Computed values

ordered Sn0.5Ge0.5Se (P21/m) / hybrid DFT (HSE06) / calculated minimum direct band gap 1.356 eV
Ag2S (P212121), (001) surface, 7.1 Å film / DFT (PBEsol) / calculated minimum direct band gap 0.770 eV [measured: bulk Ag2S (P21/c): band gap = 1.0 eV (300 K)]